Calculated properties

Within HSE06 hybrid DFT, Ta at an interstitial site (Taᵢ) in 4H-silicon carbide (4H polytype, charge +3) (remark: from a small supercell, whose images affect the defect strongly) is found to have an on-site force constant of Ta along the softest direction of 36.2 eV/Å², a Ta self-force constant in the principal direction of intermediate stiffness of 40.4 eV/Å² and an on-site spring constant k_max of tantalum in the direction of greatest stiffness of 43.9 eV/Å².